Calculated properties

Ca2SrBaF8 (space group P2/m) was studied in PW91 (remark: doubtful: it includes the strain energy of another functional's geometry), where its mixing energy relative to BaCaF4 and SrCaF4 in the R-3m structure equals 4.676 meV atom⁻¹.